Simulation summary

* SnSiO4 (space group C2221), (110) surface, 5.3 Å film: DFT-PBE ionization energy 8.22 eV
* GeBi2SeTe3 (space group R3m), two-dimensional (2D) nanosheet, 2-layer slab: LAK (remark: doubtful: the k-points may have missed a band edge, or a crossing of bands) ionization energy 4.16 eV